DFT results

NiAlGe (F-43m), +2.4% uniaxial strain along [110]
functional: HSE06 hybrid DFT
lowest zone-center optical phonon frequency (negative if imaginary): 197.8 cm-1

AlIn₃N₄ (P-43m), with the lattice vectors of ScIn₃N₄
functional: GFN1-xTB (tight binding)
lowest zone-center optical phonon frequency (negative if imaginary): 51.63 cm-1

ScZrRhCu (F-43m), pressurized to 3 GPa
functional: r2SCAN meta-GGA
lowest zone-center optical phonon frequency (negative if imaginary): 89.18 cm-1

Ba2SrO3 (Immm)
functional: rigid-ion Morse (force field)
lowest zone-center optical phonon frequency (negative if imaginary): 86.94 cm-1

RbIF₂ (P6₃/mmc), with the lattice vectors of CsIF₂
functional: HSE06 hybrid DFT
lowest zone-center optical phonon frequency (negative if imaginary): 10.60 cm-1

Ba2N2I (C2/c), on the lattice of Ba2N2Br
functional: PET-OMat-S (machine-learned potential)
lowest zone-center optical phonon frequency (negative if imaginary): 58.59 cm-1

AgHg₂InSe₂S₂ (Cm)
functional: DFT (PBEsol)
lowest zone-center optical phonon frequency (negative if imaginary): 17.79 cm-1

PbGe₂ (Imm2), with the lattice vectors of SnGe₂
functional: MACE-MPA-0 (machine-learned potential)
lowest zone-center optical phonon frequency (negative if imaginary): 41.92 cm-1